{"formula": "m-ZrO2", "case": "antimony at the zirconium position, in the q = +1 charge state", "xc": "HSE06", "nearest-neighbor Sb–O distance [Å]": 1.95, "k_stretch(Sb–O) for the nearest O [eV/Å²]": 12.8, "2nd shortest Sb-O interatomic distance around Sb [Å]": 1.98, "k_stretch(Sb–O) for the 2nd closest O atom to Sb [eV/Å²]": 10.8, "3rd to 4th shortest Sb–O interatomic distance [Å]": 2.01, "spring constant for stretching between antimony and the 3rd to 4th closest oxygen atoms [eV/Å²]": 8.7}